Calculated properties

We ran HISS on the Cu_Pt defect in Pt4Ag5 (space group I4/mmm) (1 in 12) and found that its density of electronic states g(E) within roughly 0.4 eV on either side of the Fermi level is 0.317 states/eV per atom.
We ran DFT (PBEsol) on a neutral N interstitial in RhCo6Ni2Al3 (space group Fmmm) (36-atom cell) (remark: doubtful: it relaxed to a cell whose proportions differ from the given one's by over 8%) and found that its density of electronic states g(E) within roughly 0.4 eV on either side of the Fermi level is 1.164 states/eV per atom, its spin polarisation of the electronic states near the Fermi level is -38.20 %, its net μ_spin per cell is 21.14 μB and its largest local spin magnetic moment μ_spin is 1.296 μB.
When the Ag_Pd (q = 0) defect (next to 6 Ag, 4 Pd and 2 Sn) in Pd6Ag5Sn (space group P2/m) (24-atom cell) is calculated with r2SCAN+SOC, the density of electronic states g(E) within roughly 0.4 eV on either side of the Fermi level is 0.260 states/eV per atom.
When the O_N defect (site 2 of 4) in ZrTi2N3 (space group P-3m1) (1 in 24) is calculated with AM05, the density of electronic states g(E) within roughly 0.4 eV on either side of the Fermi level is 0.385 states/eV per atom.
When Bi substituting for Pt (site 1 of 2) in TiPt4Se10 (space group P-3m1) (1 in 12) is calculated with HISS, the density of electronic states g(E) within roughly 0.4 eV on either side of the Fermi level is 0.125 states/eV per atom.
When the Pd_Mg (q = 0) defect in MgTi2Pd4Zn (space group R-3m) (32-atom cell) is calculated with DFT (PBEsol), the density of electronic states g(E) within roughly 0.4 eV on either side of the Fermi level is 0.849 states/eV per atom.
When the V_La (q = 0) defect in LaZrGe (space group P4/nmm) (24-atom cell) is calculated with DFT (PBEsol), the density of electronic states g(E) within roughly 0.4 eV on either side of the Fermi level is 1.163 states/eV per atom.
We ran HSEsol on the Ir_Pt defect in L12 MnPt3 (space group Pm-3m) (4.17% Ir) and found that its density of electronic states g(E) within roughly 0.4 eV on either side of the Fermi level is 0.505 states/eV per atom, its spin polarisation of the electronic states near the Fermi level is 8.91 %, its net μ_spin per cell is 38.95 μB and its largest local spin magnetic moment μ_spin is 4.292 μB.
When the Al_Zn defect (14-fold site) in Cu4Zn8Sn (space group C2/m) (1 in 16) is calculated with r2SCAN+SOC, the density of electronic states g(E) within roughly 0.4 eV on either side of the Fermi level is 0.290 states/eV per atom.
When the N_Te defect in 1T-palladium ditelluride (1 in 18) is calculated with hybrid DFT (HSE06), the density of electronic states g(E) within roughly 0.4 eV on either side of the Fermi level is 0.366 states/eV per atom.
When the C_Ge (q = 0) defect (next to 2 C) in Ge2Si3C5 (space group Imm2) (50-atom cell) is calculated with GFN1-xTB (tight binding), the density of electronic states g(E) within roughly 0.4 eV on either side of the Fermi level is 0.081 states/eV per atom.
We ran DFT (PBEsol) on the Hf_Zr defect (next to 12 Co and 4 Zr) in Zr3Co8In (space group P3m1) (16.7% Hf) and found that its density of electronic states g(E) within roughly 0.4 eV on either side of the Fermi level is 1.256 states/eV per atom, its spin polarisation of the electronic states near the Fermi level is -24.39 %, its net μ_spin per cell is 9.162 μB and its largest local spin magnetic moment μ_spin is 0.803 μB.